First-principles data

Task: estimate the MACE-MPA-0 (machine-learned potential) result for SrPd2GaAl in I-4m2.
Answer: volume 21 Å³ per atom

Task: estimate the rVV10 result for C13H17I2N5O2Pt in P-1 (remark: without LO-TO splitting).
Answer: top optical phonon 3292 cm⁻¹